With r2SCAN+rVV10//rev-vdW-DF2, we obtain for atomic C adsorbed on the Al-terminated (110) surface of D0₂₃ ZrAl₃ (1.47 nm² cell) (remark: not checked against measurements; the surface itself rearranges; at best metastable in rev-vdW-DF2) an average formation energy per adsorbed species at 10.2 per square nanometre, relative to CH₄ and H₂ in the gas phase of 1.99 eV.

With rev-vdW-DF2, we obtain for an adlayer of iPr-amd on Al/Cu-terminated θ-CuAl2(101) (1.88 nm² cell, iPr-amd: N,N'-diisopropylacetamidinate) (remark: not checked against measurements; the surface itself rearranges) an E_f/adsorbate (mean) at 2.1 per nm², gas references CH₄, NH₃ and H₂ of 5.65 eV.